Computed values

crystal & symmetry & theory & mean Bader charge (Rb) [e] & mean Bader charge (Ca) [e] & mean Bader charge (F) [e] \\
\hline
CaRb$_4$F$_6$ & R$\bar{3}$c, #167 & DFT-r2SCAN & 0.89 & 1.63 & -0.87 \\